Relaxed structures from a DFT study of an O vacancy near the interface of HfO2/SiO2 on Si(110)

They can include metastable forms and reference structures, such as a clean host or a free molecule. Learned potentials proposed many of the starting structures, and made any amorphous part.

A periodic cell (H8Hf68O259Si244), relaxed in HSE06:
579
Lattice="10.8885 11.549 0 -10.8885 11.549 0 -0.6497 0.8591 35.8661" pbc="T T T"
Si 2.399 5.85 0.192
Si 2.4 17.4 0.189
Si -2.866 5.994 0.302
Si 1.176 7.903 0.334
Si -4.174 7.969 0.278
Si 6.712 7.969 0.282
Si -8.341 9.857 0.256
Si 2.548 9.855 0.257
Si -2.984 10.033 0.348
Si 7.903 10.033 0.349
Si -2.867 17.544 0.301
Si 1.176 19.454 0.333
Si -4.122 15.506 0.371
Si 6.767 15.506 0.371
Si -4.386 11.926 0.535
Si 6.501 11.926 0.533
Si -2.778 13.592 0.534
Si 8.11 13.592 0.534
Si -8.297 13.679 0.482
Si 2.592 13.68 0.48
Si 1.113 3.935 0.557
Si -9.652 11.768 0.572
Si 1.238 11.768 0.572
Si 1.113 15.485 0.555
Si 3.927 5.956 2.101
Si 3.929 17.505 2.094
Si -5.581 7.9 2.196
Si 5.306 7.899 2.202
Si -6.999 9.791 2.231
Si 3.888 9.79 2.234
Si -1.547 5.972 2.29
Si -0.164 7.91 2.298
Si -1.557 9.847 2.278
Si -5.536 15.61 2.289
Si 5.353 15.61 2.287
Si -1.548 17.522 2.289
Si -0.166 19.46 2.296
Si -1.559 21.396 2.279
Si -1.447 2.091 2.434
Si -5.706 11.747 2.411
Si 5.181 11.747 2.409
Si -1.446 13.64 2.434
Si -6.955 13.719 2.39
Si 3.933 13.719 2.389
Si -0.12 0.163 2.462
Si -0.191 4.049 2.462
Si -0.118 11.712 2.463
Si -0.191 15.598 2.459
Si 2.593 5.979 4.133
Si 2.592 17.528 4.122
Si -2.88 5.988 4.22
Si -4.269 7.885 4.171
Si 1.191 7.883 4.222
Si 6.617 7.884 4.179
Si -8.319 9.786 4.205
Si -2.892 9.8 4.218
Si 2.57 9.785 4.209
Si 7.993 9.799 4.219
Si 6.64 11.725 4.249
Si -4.227 15.613 4.238
Si 6.662 15.613 4.236
Si -2.88 17.537 4.22
Si 1.191 19.433 4.217
Si 1.21 4.08 4.32
Si -9.64 11.724 4.315
Si -4.246 11.726 4.251
Si 1.25 11.724 4.316
Si -8.346 13.697 4.277
Si -2.903 13.66 4.268
Si 2.542 13.698 4.277
Si 7.984 13.66 4.268
Si 1.209 15.63 4.317
Si -1.528 5.977 6.146
Si 3.914 5.968 6.116
Si -5.608 7.882 6.103
Si 5.28 7.879 6.115
Si -6.95 9.804 6.131
Si 3.936 9.802 6.136
Si -5.603 15.601 6.143
Si 5.286 15.601 6.14
Si -1.527 17.527 6.145
Si 3.916 17.518 6.099
Si -1.522 2.119 6.185
Si -0.166 4.057 6.228
Si -0.147 7.882 6.161
Si -1.527 9.799 6.151
Si -5.605 11.738 6.156
Si -0.167 11.731 6.168
Si 5.279 11.737 6.153
Si 10.718 11.73 6.166
Si -6.953 13.674 6.163
Si -1.521 13.668 6.186
Si 3.935 13.674 6.162
Si -0.165 15.606 6.226
Si -0.148 19.433 6.155
Si -1.531 21.347 6.151
Si -2.902 5.973 8.046
Si -4.278 7.879 8.033
Si 6.606 7.874 8.05
Si -9.664 11.732 8.033
Si 1.228 11.731 8.035
Si -2.899 17.521 8.046
Si 1.209 4.04 8.147
Si 2.58 5.952 8.094
Si 1.231 7.89 8.072
Si -8.303 9.815 8.066
Si -2.909 9.795 8.071
Si 2.585 9.81 8.073
Si 7.971 9.794 8.069
Si -4.252 11.74 8.074
Si 6.631 11.739 8.069
Si -8.317 13.669 8.077
Si -2.888 13.669 8.111
Si 2.574 13.669 8.078
Si 7.999 13.667 8.11
Si -4.251 15.591 8.066
Si 1.212 15.588 8.144
Si 6.637 15.589 8.065
Si 2.579 17.503 8.067
Si 1.233 19.444 8.061
Si -1.475 5.985 9.905
Si -0.191 11.716 9.872
Si -1.465 17.536 9.899
Si -0.195 23.262 9.869
Si -1.484 2.11 10.016
Si -5.644 7.876 9.952
Si -0.129 7.896 9.982
Si 5.244 7.863 9.978
Si -6.979 9.817 10.03
Si -1.53 9.799 9.982
Si 3.91 9.807 10.038
Si -5.622 11.743 9.983
Si 5.265 11.737 9.979
Si -6.996 13.676 10.022
Si -1.484 13.66 10.018
Si 3.893 13.671 10.025
Si -5.583 15.569 10.006
Si 5.305 15.564 10.004
Si 3.915 17.47 10.03
Si -0.134 19.457 9.965
Si -1.541 21.348 9.978
Si -0.164 4.06 10.072
Si 3.904 5.913 10.077
Si -0.159 15.607 10.072
Si -9.766 11.719 11.748
Si -2.808 5.99 11.789
Si -4.189 7.872 11.777
Si 6.69 7.851 11.813
Si 1.126 11.711 11.752
Si 6.67 11.753 11.848
Si -8.523 13.707 11.846
Si -4.028 15.577 11.792
Si 6.855 15.56 11.798
Si -2.789 17.543 11.786
Si 1.255 7.827 11.895
Si -2.861 9.818 11.936
Si 8.021 9.802 11.938
Si -4.226 11.766 11.862
Si 2.371 13.698 11.854
Si 1.243 19.402 11.874
Si -8.372 9.83 11.963
Si 2.514 9.814 11.969
Si -2.789 13.605 11.977
Si 8.103 13.594 11.975
Si 2.545 17.474 11.983
Si 1.021 4.053 12.128
Si 2.561 5.897 12.067
Si 1.034 15.602 12.125
Si 5.374 15.626 13.522
Si -5.5 15.674 13.52
Si 5.147 11.932 13.593
Si -5.75 11.988 13.61
Si -7.038 13.92 13.571
Si 3.845 13.858 13.597
Si 5.367 7.915 13.724
Si -5.511 7.997 13.673
Si -6.796 9.917 13.734
Si 4.094 9.859 13.735
Si -0.137 11.701 13.692
Si -0.14 23.25 13.69
Si -1.62 5.982 13.792
Si -0.087 7.766 13.786
Si -1.403 9.676 13.832
Si -1.605 17.53 13.792
Si 4.074 17.534 13.791
Si -0.081 19.322 13.778
Si -1.406 21.225 13.829
Si 4.003 5.932 13.977
Si -1.674 1.887 14.104
Si -0.46 3.979 14.136
Si -1.666 13.44 14.096
Si -0.444 15.529 14.139
O -9.662 11.848 14.656
O 1.221 11.856 14.667
H 5.865 12.178 14.844
H -2.611 6.186 14.884
H -5.041 12.229 14.867
H -2.599 17.738 14.881
O -4.541 8.33 14.955
O 6.34 8.32 14.983
O 3.304 14.307 15.123
O -7.599 14.432 15.079
O 0.811 7.776 15.199
O -5.182 15.499 15.19
O 5.637 15.491 15.19
O 0.826 19.342 15.182
O -2.144 9.322 15.27
O 3.51 17.003 15.279
O -2.149 20.871 15.265
O -7.038 9.7 15.36
O 3.838 9.691 15.364
O -2.635 13.014 15.386
O 8.238 13.015 15.391
O 0.234 4.242 15.641
O 0.24 15.771 15.649
Si -6.74 15.693 15.737
Si 4.114 15.563 15.835
Si -3.621 9.226 15.925
Si 7.271 9.222 15.935
O -4.037 10.788 16.101
O 6.851 10.783 16.119
Si -9.643 11.526 16.225
Si 1.242 11.524 16.234
O 0.42 10.14 16.367
O 0.422 21.692 16.37
Si 0.905 8.612 16.567
Si -3.263 12.129 16.613
Si 7.618 12.13 16.624
Si 0.916 20.164 16.558
Si -7.453 9.904 16.884
Si 3.428 9.895 16.887
O -8.201 11.344 16.914
O 2.683 11.333 16.923
O -10.388 12.692 16.99
O 0.5 12.682 17.015
Si -0.16 4.501 17.176
O 2.402 8.663 17.181
Si -0.14 16.044 17.184
O 2.41 20.223 17.177
O -1.517 5.378 17.341
O -3.709 8.495 17.346
O -6.89 15.669 17.334
O -1.493 16.93 17.346
O 7.197 8.494 17.358
O 4.05 15.458 17.424
O -4.338 12.974 17.507
O 6.54 12.965 17.523
O -2.098 11.645 17.632
O 8.794 11.656 17.634
O -0.062 8.028 17.691
O -0.052 19.574 17.678
O -0.488 3.159 18.004
O 1.02 5.259 17.984
O -0.474 14.709 18.022
O 1.045 16.8 17.988
O -6.374 9.921 18.089
O 4.512 9.91 18.087
Si 0.482 1.938 18.369
Si 0.475 13.474 18.395
O -3.851 5.893 18.64
O -3.832 17.446 18.641
Si -2.264 5.757 18.7
Si -2.244 17.313 18.7
O -8.947 13.894 18.953
O 1.93 13.86 19.003
Si -4.359 13.366 19.085
Si 6.52 13.358 19.103
O -1.919 7.331 19.155
Hf -4.041 7.946 19.175
Si -0.419 7.998 19.242
O -1.902 18.886 19.157
Hf -4.027 19.5 19.186
Si -0.403 19.557 19.232
O -3.567 14.727 19.328
O 7.3 14.728 19.334
Hf -7.224 15.298 19.269
Hf 3.65 15.266 19.338
Hf -1.771 11.137 19.488
Hf 9.134 11.143 19.487
O -0.086 1.029 19.619
Si 1.224 5.529 19.59
Si -6.665 9.493 19.646
Si 4.23 9.491 19.648
O -0.11 12.565 19.637
Si 1.241 17.091 19.59
O -6.118 7.919 19.663
O 4.776 7.916 19.666
O -5.876 13.64 19.691
O 5.012 13.608 19.746
O 2.809 5.563 19.805
O 2.826 17.119 19.816
O -3.176 9.633 19.877
O 7.735 9.636 19.88
O 0.566 6.968 19.991
O -0.518 9.438 19.972
O -3.628 12.175 19.957
O 7.277 12.177 19.964
O 0.587 18.534 19.982
O -0.501 20.997 19.961
O -1.904 4.993 20.08
O -8.155 9.812 20.121
O 2.744 9.814 20.134
O -1.892 16.546 20.082
O 0.555 4.353 20.466
O 0.57 15.922 20.471
O 5.009 16.338 20.503
O -5.871 16.358 20.453
Hf -3.904 4.561 20.72
O -5.655 10.14 20.724
O 5.256 10.139 20.711
Hf -3.896 16.117 20.704
O -4.197 6.731 21.009
Hf -9.277 13.052 21.042
O -4.188 18.284 21.01
Hf 1.608 13.013 21.065
O -7.88 14.529 21.07
O 2.998 14.498 21.121
Hf 4.492 6.654 21.414
Hf 4.484 18.205 21.415
O -1.859 11.298 21.526
O 9.044 11.303 21.523
Hf -3.979 10.778 21.595
Hf 6.923 10.78 21.595
O 3.169 12.036 21.799
O -7.719 12.061 21.76
Hf -0.804 4.671 21.919
Hf -6.308 13.678 21.944
Hf -0.796 16.217 21.919
O 3.09 7.975 22.019
O -10.163 11.224 21.978
O 0.718 11.206 21.983
Hf 4.588 13.657 21.973
O -4.509 14.635 22.044
O 3.091 19.533 22.02
O -1.351 7.461 22.101
Hf -8.406 10.021 22.127
Hf 2.481 10.004 22.142
O 6.387 14.616 22.058
O -1.346 19.018 22.099
Hf -0.902 9.445 22.233
Hf -0.895 20.998 22.229
O -2.821 5.039 22.512
O -2.816 16.591 22.507
O -3.102 9.223 22.593
O -5.238 12.033 22.608
O 5.653 12.011 22.622
O -3.096 20.777 22.597
O -1.445 2.894 22.7
O -1.449 14.443 22.698
O 1.017 2.18 22.803
O 3.403 5.584 22.778
Hf -3.162 7.134 22.808
O 1.006 13.716 22.813
O 3.39 17.142 22.787
Hf -3.153 18.683 22.809
O 0.944 8.788 22.939
O 0.95 20.35 22.932
O 0.518 5.559 22.972
O 0.513 17.117 22.979
O -5.289 7.407 23.099
O 5.606 7.404 23.097
Hf -0.759 12.441 23.233
Hf 10.144 12.442 23.225
Hf 1.779 6.983 23.441
Hf 1.777 18.543 23.442
O -7.11 10.039 23.746
O -7.135 14.452 23.69
Hf -3.325 14.467 23.742
O 3.752 14.451 23.713
Hf 7.571 14.455 23.748
O 3.776 10.02 23.76
O -1.098 10.508 23.891
O -2.668 12.539 23.871
O 8.229 12.529 23.865
O -1.086 22.059 23.888
O -4.912 16.238 24.446
O 5.968 16.236 24.45
Hf -6.876 16.4 24.52
Hf 4.004 16.397 24.523
Hf -6.022 8.505 24.612
Hf 4.876 8.494 24.619
O -4.618 10.139 24.618
O 6.271 10.127 24.627
Hf -5.928 11.696 24.558
Hf 4.957 11.679 24.571
O -2.561 6.713 24.746
Hf -8.98 13.859 24.72
Hf 1.904 13.854 24.729
O -2.559 18.263 24.748
O 3.333 7.106 24.822
O -4.842 13.433 24.801
O 6.05 13.416 24.802
O 3.325 18.674 24.826
O -10.69 12.72 24.996
O 0.19 12.715 25.003
O -7.763 12.342 25.243
O 3.121 12.334 25.249
O 2.094 4.286 25.256
O 2.083 15.833 25.261
O 0.689 6.805 25.352
Hf -2.623 10.539 25.402
Hf 8.271 10.542 25.396
O 0.686 18.358 25.355
O -2.949 3.521 25.645
O -2.943 15.072 25.641
Hf -3.751 5.45 26.009
O -5.031 7.093 25.99
O -1.224 9.19 25.977
Hf -3.745 16.995 26.012
O -5.028 18.637 25.996
O -1.223 20.742 25.974
Hf -1.094 7.32 26.109
Hf -1.095 18.872 26.113
O -1.993 12.022 26.462
O 8.905 12.022 26.456
O 3.897 5.416 26.65
O -6.394 9.233 26.584
O 4.499 9.228 26.59
O -5.653 11.81 26.623
O 5.232 11.807 26.631
O 3.889 16.967 26.646
Hf -4.447 13.896 26.743
Hf 6.433 13.9 26.743
Hf 1.757 5.683 26.797
Hf 1.75 17.232 26.798
O -9.287 13.612 26.875
O 1.597 13.608 26.88
Hf -10.983 12.081 27.039
Hf -0.101 12.08 27.044
O -3.539 9.872 27.074
O 7.353 9.88 27.073
O -6.479 14.117 27.207
O 4.403 14.117 27.208
O -2.308 6.134 27.321
O -2.309 17.685 27.325
O -9.157 10.843 27.366
O 1.729 10.841 27.37
Hf -7.642 12.36 27.401
Hf 3.242 12.356 27.407
O -4.656 15.823 27.411
O 6.225 15.827 27.408
Hf -6.437 7.343 27.452
Hf 4.456 7.34 27.46
O 0.147 4.688 27.567
O 2.442 7.546 27.602
O 0.142 16.236 27.571
O 2.438 19.097 27.602
Hf -5.19 10.216 27.906
Hf 5.703 10.214 27.911
O -0.132 7.428 27.974
O -0.134 18.979 27.977
Hf 1.115 9.044 28.27
Hf 1.116 20.596 28.269
Hf -6.489 15.741 28.427
Hf 4.395 15.743 28.426
O -0.423 1.77 28.47
O 2.46 4.563 28.467
O -0.496 10.464 28.484
O -4.055 13.16 28.504
O 6.834 13.17 28.502
O -0.428 13.319 28.474
O 2.456 16.111 28.468
O -0.495 22.014 28.481
Hf 1.037 3.058 28.692
Hf 1.034 14.606 28.697
O -5.558 8.512 28.928
O 5.338 8.509 28.933
Hf -1.122 5.683 28.977
O -6.611 11.443 29.005
O 4.278 11.442 29.01
Hf -1.123 17.233 28.981
O -5.985 17.618 29.03
O 4.899 17.621 29.024
O -8.26 13.391 29.258
O 2.626 13.389 29.262
O -2.634 4.629 29.727
O -2.829 11.296 29.689
O 8.056 11.299 29.68
O -2.634 16.179 29.731
Si -1.364 22.207 29.846
Si -1.36 10.656 29.852
Si -3.575 12.704 29.965
Si 7.314 12.708 29.961
O 0.191 4.345 30.131
O 1.743 8.958 30.074
O 0.19 15.898 30.134
O 1.742 20.511 30.074
O -6.213 14.849 30.326
O 4.674 14.85 30.324
O -1.631 9.192 30.377
O -1.642 20.744 30.372
O -1.165 6.752 30.64
Hf -5.53 7.235 30.629
Hf 5.358 7.233 30.636
Hf -6.79 12.693 30.584
Hf 4.099 12.694 30.586
O 8.331 13.75 30.629
O -2.561 13.75 30.631
O -1.165 18.305 30.643
O -0.448 11.506 30.873
O -4.866 12.459 30.894
O 6.024 12.462 30.892
O -0.456 23.057 30.869
O -3.668 7.59 31.02
O -3.669 19.136 31.029
Si -2.718 3.75 31.07
Si -2.72 15.299 31.073
Si -2.104 7.916 31.214
Si -2.106 19.469 31.216
O -6.901 8.398 31.378
O 3.987 8.399 31.381
Si 2.395 8.493 31.496
Si 2.395 20.041 31.495
O 0.427 13.877 31.649
O 0.426 2.326 31.653
Si 0.05 3.908 31.704
Si 0.049 15.458 31.705
Si -5.698 15.603 31.722
Si 5.192 15.604 31.719
O -6.05 17.151 31.705
O 4.842 17.153 31.699
O 1.791 7.054 31.923
O -4.102 15.458 31.881
O 6.788 15.457 31.877
O 1.791 18.601 31.919
O -1.501 4.092 32.106
O -7.594 11.787 32.126
O 3.3 11.787 32.13
Si -11.107 12.457 32.136
Si -0.214 12.459 32.138
O -1.501 15.64 32.108
O 1.102 4.67 32.66
O 1.994 9.527 32.656
O 1.101 16.219 32.662
O 1.997 21.073 32.658
O -1.909 8.313 32.77
O -6.457 14.67 32.833
O 4.432 14.673 32.831
O -1.906 19.871 32.769
O -1.598 12.661 32.942
O 9.287 12.66 32.942
Si -8.605 11.035 33.139
Si 2.287 11.036 33.141
O -10.023 11.795 33.114
O 0.872 11.803 33.118
Si 1.288 6.202 33.188
Si 1.287 17.752 33.186
O -0.18 6.619 33.683
O -0.181 18.171 33.681
Si -1.311 7.671 34.1
Si -1.311 19.224 34.099
O 2.27 6.411 34.481
Si -1.921 12.696 34.517
Si 8.967 12.696 34.517
Si -6.525 14.616 34.461
Si 4.364 14.618 34.459
O 2.27 17.963 34.478
O -8.143 10.935 34.702
O 2.747 10.932 34.705
O -2.466 6.88 34.904
O -2.712 11.331 34.908
O 8.177 11.33 34.911
O -2.735 14.037 34.941
O 8.153 14.036 34.942
O -8.066 14.621 34.946
O 2.823 14.622 34.944
O -2.468 18.434 34.902
H -5.723 8.794 34.952
O -0.632 8.823 35.012
H 5.16 8.794 34.959
O -5.844 13.248 35.014
O 5.045 13.249 35.012
O -5.764 15.961 34.97
O 5.125 15.963 34.969
O -0.631 20.374 35.012
O -0.505 1.242 35.245
O -0.507 12.789 35.248
H -0.482 4.619 35.287
H -0.482 16.17 35.285
